crystal, case, method, remark, result
reaction CCC* → C2* + C* on Al/Cu-terminated η2-CuAl(001) (axes b < c < a), -, harmonic transition-state theory on r2SCAN+rVV10//rev-vdW-DF2, the same calculation in rev-vdW-DF2 missed its lab check on barriers, "log10 of the rate constant of the forward reaction in s⁻¹ at 200 °C 1.6; log10 of the rate constant of the forward reaction in s⁻¹ at 300 °C 3.6; log10 of the rate constant of the forward reaction in s⁻¹ at 400 °C 5.1; log10(k_rev/s⁻¹) at 300 °C, per site at unit coverages 2.3"
reaction Al(iPr-amd)Cl* → AlCl* + iPr-amd* on Al-terminated Ni2Al3(10-11), "iPr-amd: N,N'-diisopropylacetamidinate", harmonic transition-state theory on RPBE//rev-vdW-DF2, -, "log10 of the rate constant of the forward reaction in s⁻¹ at 200 °C 4.0; log10 of the rate constant of the forward reaction in s⁻¹ at 300 °C 5.7; log10 of the rate constant of the forward reaction in s⁻¹ at 400 °C 7.0; log10(k_rev/s⁻¹) at 300 °C, per site at unit coverages -3.3"
reaction Ir(C2H4)2(acac)* → Ir(CH3C(O)CC(CH3)O)(C2H4)2* + H* on Ir(211) precovered with 7.7 O per nm², "1.82 nm² cell, acac: acetylacetonate", harmonic transition-state theory on rev-vdW-DF2, "this method missed its lab check on clean surfaces' barriers; may be too fast, as any rise to the separated fragments isn't counted", "log10 of the rate constant of the forward reaction in s⁻¹ at 200 °C -3.5; log10 of the rate constant of the forward reaction in s⁻¹ at 300 °C -0.8; log10 of the rate constant of the forward reaction in s⁻¹ at 400 °C 1.1; log10 of the reactive sticking probability at 300 °C, assuming no blocking by the layer -1.5"
surface reaction SiCl2_ads → SiCl_ads + Cl_ads on single-crystal Rh(100), -, harmonic transition-state theory on RPBE//rev-vdW-DF2, the saddle is mainly another motion than the bond's breaking, "log10 of the rate constant of the forward reaction in s⁻¹ at 200 °C 9.9; log10 of the rate constant of the forward reaction in s⁻¹ at 300 °C 10.3; log10 of the rate constant of the forward reaction in s⁻¹ at 400 °C 10.6; log10(k_rev/s⁻¹) at 300 °C, per site at unit coverages -0.3; reactive sticking coefficient at 300 °C (log10) 0.0"
the reaction SiH2CH3* → SiHCH3* + H* on Pt(111), -, harmonic transition-state theory on RPBE//rev-vdW-DF2, no saddle was found on the path; a reactant or product has no intact minimum; further bonds break past the saddle, log10 of the rate constant of the forward reaction in s⁻¹ at 200 °C 13.0; log10 of the rate constant of the forward reaction in s⁻¹ at 300 °C 13.1; log10 of the rate constant of the forward reaction in s⁻¹ at 400 °C 13.1
the reaction H2O* → OH* + H* on Mo(321) precovered with 2.7 CH2CHCH2 per nm², 1.11 nm² cell, harmonic transition-state theory on r2SCAN+rVV10//rev-vdW-DF2, "the same calculation in rev-vdW-DF2 missed its lab check on clean surfaces' barriers; the layer rearranges into a higher form than its reference, and a lower one may exist", log10 of the rate constant of the forward reaction in s⁻¹ at 200 °C 12.5; log10 of the rate constant of the forward reaction in s⁻¹ at 300 °C 12.5; log10 of the rate constant of the forward reaction in s⁻¹ at 400 °C 12.5
dissociation of adsorbed AlH2F into AlHF* and H* on Al-terminated NiAl(100), -, harmonic transition-state theory on rev-vdW-DF2, this method missed its lab check on barriers, "log10 of the rate constant of the forward reaction in s⁻¹ at 200 °C 9.5; log10 of the rate constant of the forward reaction in s⁻¹ at 300 °C 10.2; log10 of the rate constant of the forward reaction in s⁻¹ at 400 °C 10.7; log10(k_rev/s⁻¹) at 300 °C, per site at unit coverages 8.6; reactive sticking coefficient at 300 °C (log10) 0.0"
reaction NiCp(NO)* → Ni(NO)* + (Cp)* on Ni-terminated δ-Ni2Si(100) (axes b < a < c) precovered with 13.4 Si per nm², surface cell area 1.05 nm², harmonic transition-state theory on r2SCAN+rVV10//rev-vdW-DF2, "the same calculation in rev-vdW-DF2 missed its lab check on clean surfaces' barriers; an adsorbed state may be short-lived; the barrier may be too high, as the path starts above the reactants' lowest state; the surface itself rearranges; DFT didn't follow the whole path; may be too fast, as any rise to the separated fragments isn't counted", log10 of the rate constant of the forward reaction in s⁻¹ at 200 °C -4.5; log10 of the rate constant of the forward reaction in s⁻¹ at 300 °C -1.4; log10 of the rate constant of the forward reaction in s⁻¹ at 400 °C 0.8
elementary step *Al(CH3CH(CH2)CH3) + *H → *Al + *CH3CH(CH3)CH3 on the Al/Ru termination of RuAl(110), -, harmonic transition-state theory on rev-vdW-DF2, this method missed its lab check on barriers, "common logarithm of the rate constant of the forward reaction in s⁻¹ per site, at 200 °C and unit coverages -4.6; common logarithm of the rate constant of the forward reaction in s⁻¹ per site, at 300 °C and unit coverages -1.5; common logarithm of the rate constant of the forward reaction in s⁻¹ per site, at 400 °C and unit coverages 0.7; log10(k_rev/s⁻¹) at 300 °C, per site at unit coverages 1.1"
reaction Zr(CH3CH(CH2)CH3)Cp2Cl* → ZrCp2Cl* + CH3CH(CH2)CH3* on Al-terminated D023-ZrAl3(110), -, harmonic transition-state theory on r2SCAN+rVV10//rev-vdW-DF2, the same calculation in rev-vdW-DF2 missed its lab check on barriers; the saddle is mainly another motion than the bond's breaking, "log10 of the rate constant of the forward reaction in s⁻¹ at 200 °C 6.2; log10 of the rate constant of the forward reaction in s⁻¹ at 300 °C 7.2; log10 of the rate constant of the forward reaction in s⁻¹ at 400 °C 8.0; log10(k_rev/s⁻¹) at 300 °C, per site at unit coverages 0.5"
the reaction CH3CH2CH3* → CH3CH2CH2* + H* on Si-terminated ZrSi2(021) (axes c < a < b), -, harmonic transition-state theory on r2SCAN+rVV10//rev-vdW-DF2, "the same calculation in rev-vdW-DF2 missed its lab check on barriers; the barrier may be too low, as DFT didn't follow the whole path", "log10 of the rate constant of the forward reaction in s⁻¹ at 200 °C -1.2; log10 of the rate constant of the forward reaction in s⁻¹ at 300 °C 1.0; log10 of the rate constant of the forward reaction in s⁻¹ at 400 °C 2.6; log10(k_rev/s⁻¹) at 300 °C, per site at unit coverages -6.5; reactive sticking coefficient at 300 °C (log10) -11.7"
transformation of [CH3][N]1[Si]2[N]([CH3])[C]12[CH3]* to cyclo[C(CH3)N(CH3)SiN(CH3)]* on a Ru(10-11) slab, -, harmonic transition-state theory on r2SCAN+rVV10//rev-vdW-DF2, the same calculation in rev-vdW-DF2 missed its lab check on barriers; a bond is so stretched that an adsorbate may be little more than its pieces; further bonds break past the saddle, log10 of the rate constant of the forward reaction in s⁻¹ at 200 °C 11.3; log10 of the rate constant of the forward reaction in s⁻¹ at 300 °C 11.6; log10 of the rate constant of the forward reaction in s⁻¹ at 400 °C 11.8
reaction cyclo[C(CH3)N(CH3)SiN(CH3)]* → SiN(C(CH3)(NCH3))(CH3)* on Ni/Si-terminated NiSi(010) (axes b < a < c), -, harmonic transition-state theory on rev-vdW-DF2, this method missed its lab check on barriers, "log10 of the rate constant of the forward reaction in s⁻¹ at 200 °C 10.9; log10 of the rate constant of the forward reaction in s⁻¹ at 300 °C 11.3; log10 of the rate constant of the forward reaction in s⁻¹ at 400 °C 11.5; log10 kb(300 °C) in s⁻¹, backward reaction 7.0"
cyclo[CH(SiH2)CHCHCHCH]* → Cp(ads) + SiH2* on the Co/Si-terminated (110) surface of CoSi2, -, harmonic transition-state theory on rev-vdW-DF2, this method missed its lab check on barriers, "log10 of the rate constant of the forward reaction in s⁻¹ at 200 °C 7.0; log10 of the rate constant of the forward reaction in s⁻¹ at 300 °C 8.2; log10 of the rate constant of the forward reaction in s⁻¹ at 400 °C 9.1; log10(k_rev/s⁻¹) at 300 °C, per site at unit coverages 8.1"
dissociation of adsorbed ScBr3 into adsorbed ScBr2 and Br on Al/Sc-terminated Al3Sc(111) with 10.3 preadsorbed H atoms per nm², surface cell area 1.16 nm², harmonic transition-state theory on RPBE//rev-vdW-DF2, "the barrier may be too high, as the path starts above the reactants' lowest state; no saddle was found on the path; may be too fast, as any rise to the separated fragments isn't counted", "log10 of the rate constant of the forward reaction in s⁻¹ at 200 °C 2.7; log10 of the rate constant of the forward reaction in s⁻¹ at 300 °C 4.6; log10 of the rate constant of the forward reaction in s⁻¹ at 400 °C 6.0; log10 of the reactive sticking probability at 300 °C, assuming no blocking by the layer -2.2"
bond scission in SiHF3* yielding SiF3* + H* on Si-terminated HfSi(210) (axes chosen so that b < c < a), -, harmonic transition-state theory on rev-vdW-DF2, this method missed its lab check on barriers, "log10 of the rate constant of the forward reaction in s⁻¹ at 200 °C 12.6; log10 of the rate constant of the forward reaction in s⁻¹ at 300 °C 12.7; log10 of the rate constant of the forward reaction in s⁻¹ at 400 °C 12.8; log10(k_rev/s⁻¹) at 300 °C, per site at unit coverages 11.6; reactive sticking coefficient at 300 °C (log10) 0.0"